DFT results

TiTaNb (Fmm2, no. 42) by DFT (r2SCAN) → shear modulus 38 GPa, Young's modulus 104 GPa
Hf4ZnIn10Al (P4mm, no. 99) by r2SCAN+rVV10 → shear modulus 57 GPa, Young's modulus 141 GPa
K3AlF6 (Fm-3m) by r2SCAN+rVV10 → shear modulus 16 GPa, Young's modulus 44 GPa
Sr4Mg4ZnCo3(PO4)8 (P1, no. 1) by r2SCAN+U → shear modulus 41 GPa, Young's modulus 106 GPa
Sc7Hg2Te2 (Imm2) by r2SCAN+rVV10 → shear modulus 35 GPa, Young's modulus 91 GPa
hcp yttrium (P6_3/mmc, no. 194) by DFT (r2SCAN) → shear modulus 28 GPa, Young's modulus 70 GPa [measured: shear modulus 25.8 GPa (hcp), Young's modulus 66.3 GPa (hcp, production-grade metal)]
PrRhI (P-3m1) by r2SCAN+D4 → shear modulus 14 GPa, Young's modulus 37 GPa
Zr4BN3 (Pm-3m, no. 221) by DFT (r2SCAN) → shear modulus 159 GPa, Young's modulus 390 GPa
elpasolite Cs2NaYBr6 by r2SCAN+rVV10 → shear modulus 12 GPa, Young's modulus 30 GPa
ZrPtZn (Cmcm, no. 63) by DFT (r2SCAN) → shear modulus 52 GPa, Young's modulus 140 GPa
Dy5SiS5 (C2/m, no. 12) by DFT (r2SCAN) → shear modulus 51 GPa, Young's modulus 125 GPa
CoPt3 (Pm-3m, no. 221) by r2SCAN+rVV10 → shear modulus 103 GPa, Young's modulus 272 GPa
Mg4Mo3O12 (Pnma) by r2SCAN+U → shear modulus 53 GPa, Young's modulus 134 GPa
Ta2RhH2 (I4/mmm, no. 139) by DFT-PBEsol → shear modulus 91 GPa, Young's modulus 244 GPa
Sc2O2(SO3) (P2_1/c, no. 14) by DFT (r2SCAN) → shear modulus 52 GPa, Young's modulus 133 GPa
suredaite (PbSnS3) by r2SCAN+rVV10 → shear modulus 23 GPa, Young's modulus 57 GPa
La3Ni2Ga3 (Cmcm, no. 63) by DFT (r2SCAN) → shear modulus 17 GPa, Young's modulus 46 GPa
Y16SnRu15O48 (P-1, no. 2) by DFT (r2SCAN) → shear modulus 69 GPa, Young's modulus 185 GPa
LiPbF3 (R3c) by DFT (r2SCAN) → shear modulus 26 GPa, Young's modulus 65 GPa
Y8C3O2 (C2/m) by r2SCAN+rVV10 → shear modulus 56 GPa, Young's modulus 138 GPa
Hg4MnTe4Se (I-4, no. 82) by DFT-PBEsol → shear modulus 13 GPa, Young's modulus 36 GPa
ilmenite-type cobalt titanate by DFT (r2SCAN) → shear modulus 75 GPa, Young's modulus 201 GPa
ordered HgSe0.2S0.8 (R3m, no. 160) by DFT (r2SCAN) → shear modulus 14 GPa, Young's modulus 39 GPa
delafossite LaCuO2 (R-3m) by r2SCAN+rVV10 → shear modulus 26 GPa, Young's modulus 72 GPa